Calculated properties

formula & space group & method & remark & ΔH_mix relative to HfTaMn2 (P4/mmm) and ZrTaMn2 (P4/mmm) [meV per atom] \\
\hline
HfZr2Ta3Mn6 & Cmmm & optB86b-vdW & doubtful: it includes the strain energy of another functional's geometry & 0.406 \\